| Crystal | Case | Theory | Average DOS within approximately ±0.2 eV of the Fermi level [states/eV per atom] | Spin polarization near the Fermi level [%] | Maximum atom-resolved spin moment [Bohr magnetons] |
|---|---|---|---|---|---|
| GeMnNi4 | (100)-oriented film, thickness ≈ 11 Å, indices referred to the ordered cell | hybrid DFT (HSE06) | 0.223 | 10.11 | 3.841 |